Simulation summary

With DFT (r2SCAN), we obtain for a substitutional Pt impurity at the Al site (Pt_Al) in luzonite Ga₀.₇₅Al₀.₂₅As (P4̄3m) (ordered alloy) (remark: the spin is unsure) a number of unpaired electrons per defect of charge +2 of 1, a number of unpaired electrons per defect of charge -2 of 1, a Pt site-projected magnetic moment inside the PAW augmentation sphere, defect charge +2 of 0.23 μ_B and a Pt site-projected magnetic moment inside the PAW augmentation sphere, defect charge -2 of 0.34 μ_B.
With DFT (r2SCAN), we obtain for a substitutional Si impurity at the S site (Si_S) in cubic ordered ZnSe₀.₂₅S₀.₇₅ (P4̄3m) (ordered alloy) (remark: the spin is unsure) a number of unpaired electrons per defect of charge +4 of 0.0, a number of unpaired electrons per defect of charge +2 of 0.0, a number of unpaired electrons per defect of charge 0 of 2, a number of unpaired electrons per defect of charge -1 of 1, a number of unpaired electrons per defect of charge -2 of 0.0 and a Si site-projected magnetic moment inside the PAW augmentation sphere, defect charge 0 of 0.39 μ_B.
With r²SCAN+rVV10, we obtain for a substitutional Rh impurity at the Cd site (Rh_Cd) in cubic ordered Mg₀.₇₅Cd₀.₂₅Te (P4̄3m) (ordered alloy) (remark: the spin is unsure) a number of unpaired electrons per defect of charge +2 of 1, a number of unpaired electrons per defect of charge +1 of 2, a number of unpaired electrons per defect of charge 0 of 3, a number of unpaired electrons per defect of charge -1 of 2, a Rh site-projected magnetic moment inside the PAW augmentation sphere, defect charge +2 of 0.48 μ_B and a Rh site-projected magnetic moment inside the PAW augmentation sphere, defect charge +1 of 1.14 μ_B.
With DFT (r2SCAN), we obtain for a substitutional Fe impurity at the Zr site (Fe_Zr) in orthorhombic PZO (PbZrO₃) (Pbam) a number of unpaired electrons per defect of charge +3 of 3, a number of unpaired electrons per defect of charge +1 of 3, a number of unpaired electrons per defect of charge 0 of 4, a number of unpaired electrons per defect of charge -1 of 5, a number of unpaired electrons per defect of charge -2 of 4 and a number of unpaired electrons per defect of charge -3 of 3.
With DFT (r2SCAN), we obtain for a substitutional Be impurity at the Zr site (Be_Zr) in ordered Hf₀.₅Zr₀.₅O₂ (P1̄) (ordered alloy) a number of unpaired electrons per defect of charge +2 of 0.0, a number of unpaired electrons per defect of charge +1 of 1, a number of unpaired electrons per defect of charge 0 of 0.0 and a number of unpaired electrons per defect of charge -2 of 0.0.
With DFT (r2SCAN), we obtain for a substitutional Ce impurity at the Al site (Ce_Al) in monoclinic ordered Sc₀.₁₂₅Al₀.₈₇₅N (Cm) (atomically ordered alloy, substitution at the 2a Wyckoff site, 4 neighbouring N atoms, average site–N distance 1.91 Å) (remark: the spin is unsure) a number of unpaired electrons per defect of charge +1 of 0.0, a number of unpaired electrons per defect of charge 0 of 1, a number of unpaired electrons per defect of charge -1 of 2, a Ce site-projected magnetic moment inside the PAW augmentation sphere, defect charge 0 of 0.85 μ_B and a Ce site-projected magnetic moment inside the PAW augmentation sphere, defect charge -1 of 1.22 μ_B.
With r²SCAN+rVV10, we obtain for a substitutional Re impurity at the Ge site (Re_Ge) in triclinic ordered GeSe₀.₂₅S₀.₇₅ (P1̄) (chemically ordered alloy, 2i lattice site, coordination shell of 2 S and 1 Se with mean radius 2.48 Å) (remark: the spin is unsure) a number of unpaired electrons per defect of charge +1 of 2, a number of unpaired electrons per defect of charge 0 of 1, a number of unpaired electrons per defect of charge -1 of 0.0, a Re site-projected magnetic moment inside the PAW augmentation sphere, defect charge +1 of 1.40 μ_B and a Re site-projected magnetic moment inside the PAW augmentation sphere, defect charge 0 of 0.79 μ_B.
Calculations on a substitutional Mg impurity at the Si site (Mg_Si) in zircon-type hafnium orthosilicate with DFT (r2SCAN) yield a number of unpaired electrons per defect of charge -1 of 1 and a number of unpaired electrons per defect of charge -2 of 0.0.
Calculations on interstitial Pt (Ptᵢ) in c-boron arsenide with DFT (r2SCAN) (remark: the spin is unsure; a lower state may be missing) yield a number of unpaired electrons per defect of charge +2 of 0.0, a number of unpaired electrons per defect of charge +1 of 1, a number of unpaired electrons per defect of charge 0 of 0.0 and a Pt site-projected magnetic moment inside the PAW augmentation sphere, defect charge +1 of 0.11 μ_B.
With r²SCAN+rVV10, we obtain for a substitutional Ca impurity at the In site (Ca_In) in indium(III) antimonide (InSb) a number of unpaired electrons per defect of charge 0 of 1, a number of unpaired electrons per defect of charge -1 of 0.0 and a Ca site-projected magnetic moment inside the PAW augmentation sphere, defect charge 0 of 0.03 μ_B.
With DFT (r2SCAN), we obtain for a substitutional As impurity at the Zn site (As_Zn) in zinc-blende ZnS (F4̄3m) a number of unpaired electrons per defect of charge +3 of 0.0, a number of unpaired electrons per defect of charge +2 of 1, a number of unpaired electrons per defect of charge +1 of 0.0, a number of unpaired electrons per defect of charge 0 of 1, a number of unpaired electrons per defect of charge -1 of 0.0 and an As site-projected magnetic moment inside the PAW augmentation sphere, defect charge +2 of 0.10 μ_B.